First-principles data

Crystal & Space group & Case & Theory & Remark & Result \\
\hline
Ca2IrO5 & Pnma & - & r2SCAN+rVV10 & - & ρ 5.94 g cm⁻³; energy relative to the most stable decomposition products 61 meV/atom; atomization energy per atom 5.36 eV/atom \\
SiC6As2H18Cl4 & P21/c & (10-1) surface & r2SCAN+rVV10 & - & surface formation energy 0.13 J/m² \\
NdAlGe$_{2}$O$_{7}$ & P2$_{1}$/c, #14 & - & DFT-HSE06 & - & ΔH$_{f}$ -2.52 eV/atom \\
Pr$_{3}$NbO$_{7}$ & Cmcm, #63 & - & DFT-HSE06 & without spin-orbit coupling & HSE06 conduction-band complexity factor 4.6; HSE06 electron effective mass along the lightest direction 0.93 mₑ; minimum same-k energy spacing from the lowest conduction band to the next near the conduction band minimum in HSE06 0.18 eV; assured electron complexity factor (HSE06) 3.9; assured HSE06 electron DOS effective mass 5.76 mₑ; smallest HSE06 direct gap between the first and second conduction bands near the band edge (up to 5 eV) 0.18 eV \\
Fe$_{2}$TeO$_{6}$ & P4$_{2}$/mnm, #136 & - & r2SCANh & - & magnetic moment per atom 0.00 μ_B/atom \\
AgCuAl2Te4 & I-4 & - & HSEsol & - & magnetic moment per atom 0.00 μ_B/atom \\
Fe$_{5}$B$_{3}$ & I4/mcm, #140 & double counting: fixed, kelvin: 600 & r2SCAN+DMFT at 600 K with a fixed double counting, paramagnetic & - & charge gap of the paramagnetic DMFT solution 0.0 eV; max. long-lived local moment m$_{z}$ (DMFT, PM phase) 0.86 μ_B; max. local √⟨m_z²⟩ (DMFT) 1.93 μ_B \\
SrIn$_{3}$(20$\bar{2}$1) & P6$_{3}$/mmc, #194 & - & r2SCAN+rVV10 & - & work function Φ 3.53 eV \\
Zr$_{8}$Ge$_{7}$OsO$_{32}$ & I$\bar{4}$, #82 & - & DFT-r2SCAN & - & volume 10.6 Å3/atom \\
ZrMoN & P4/nmm, #129 & S interstitial (S$_\text{i}$) & DFT-r2SCAN & - & change in total cell magnetisation on addition of one sulfur atom 0.00 μ_B \\
Cd8Te7Se & F-43m & interstitial Cl & the study of a defect (r2SCAN+rVV10, against HSE06's band edges) & - & mid-gap defect formation energy in the most favourable chemical-potential limit 1.66 eV; energy to form the interstitial from its elemental reservoir at a mid-gap Fermi level 0.03 eV \\
K$_{2}$BrCl & R$\bar{3}$m, #166 & - & DFT-r2SCAN & - & bulk modulus K 17 GPa \\
LN-type ZnSnO$_{3}$ & - & Co interstitial (Co$_\text{i}$) & r2SCAN, against HSE06's band edges & - & depth of the deepest CTL from the closest band edge 1.01 eV \\
MgCd$_{2}$Se$_{3}$ & Imm2, #44 & - & DFT-r2SCAN & - & ΔH$_{f}$ -1.00 eV/atom \\
CaRh2Si & Pnma & (101) surface & DFT-r2SCAN & - & surface formation energy 1.24 J/m² \\
YGa$_{8}$V$_{7}$O$_{24}$ & P$\bar{3}$m1, #164 & - & r2SCAN+U & - & volume 10.6 Å3/atom \\
RbNdO$_{2}$ & R$\bar{3}$m, #166 & - & DFT-HSE06 & 4f levels left out & calculated smallest direct gap 4.90 eV \\
SO$_{2}$F$_{2}$ & P4$_{1}$2$_{1}$2, #92 & - & r2SCAN+rVV10 & - & E$_{ST}$(h⁺) 0.717 eV; depth of the hole polaron level 1.76 eV \\
CaTi$_{2}$Rh$_{3}$ & P4/mmm, #123 & - & DFT-PBEsol & - & magnetic moment per atom 0.00 μ_B/atom \\
TiSn4O10 & P42/mnm & - & DFT-r2SCAN & - & ΔH$_{f}$ -2.14 eV/atom \\
SrCoO$_{2}$(110) & Cmcm, #63 & - & DFT-r2SCAN & - & surface formation energy 0.81 J/m² \\
Ag2CdGeTe3Se & Cm & - & HSE06+D3 & - & magnetic moment per atom 0.00 μ_B/atom \\
lithiotantite (LiTa$_{3}$O$_{8}$) & - & - & r2SCAN+rVV10 & - & calculated E$_{gap}$ 4.18 eV \\
Ca$_{6}$HfO$_{8}$ & Fm$\bar{3}$m, #225 & - & r2SCAN (on a learned potential's structures, which DFT didn't relax again where its forces were small, with any size correction from that potential's own relaxations) & - & interstitial H migration barrier along the lowest-energy path 1.519 eV \\
Mg(AsF$_{6}$)$_{2}$(001) & P$\bar{4}$m2, #115 & - & HSE06, as a correction to r2SCAN+rVV10 & - & HSE06 ionization potential 11.94 eV; HSE06 electron affinity of the most stable surface 4.14 eV \\
LiLaSb & P6$_{3}$/mmc, #194 & - & r2SCAN+rVV10 & - & magnetic moment per atom 0.18 μ_B/atom \\
K3Bi2 & C2/c & - & r2SCAN+rVV10 & - & shear elastic modulus 7 GPa; E 18 GPa \\
K$_{2}$MnO$_{4}$ & Pnma, #62 & - & r2SCAN+U & the magnetic order is undecided & maximum local magnetic moment 0.81 μ_B; net magnetization 0.10 T; energy of the lowest non-ferromagnetic order relative to the ferromagnetic state 0.0 meV per magnetic atom \\
PrGeSi & Imma, #74 & - & DFT-r2SCAN & - & ρ 6.00 g cm⁻³; energy relative to the most stable decomposition products 47 meV/atom; DOS at the Fermi level 0.37 per eV per atom \\
In$_{2}$MoO$_{6}$ & P4$_{2}$/mnm, #136 & - & DFT-HSE06 & - & calculated E$_{gap}$ 2.40 eV \\
SrCeCu$_{2}$Ge$_{2}$ & P$\bar{3}$m1, #164 & - & DFT-r2SCAN & - & volume 21.5 Å3/atom \\
Ba2RuO3 & Immm & (001) surface & r2SCAN+rVV10 & - & ionization energy 1.66 eV \\